GGA-PBEsol gives structurally amorphous HfN (melt-quenched) (remark: a learned potential made the glass) a typical distance from Hf to the nearest Hf of 2.97 Å, a typical distance from Hf to the nearest N of 2.10 Å and a typical distance from N to the nearest N of 2.72 Å.